First-principles data

- amorphous InGaZnO4 of low density (5.53 g/cm³), In atom (bonded to 6 O at 2.08 to 2.37 Å), defect-free, quenched sample 7: HSE06 on r2SCAN geometries (remark: such values missed their lab check, which had only other elements; a learned potential made the glass) ¹¹⁵In quadrupolar coupling constant C_Q -299 MHz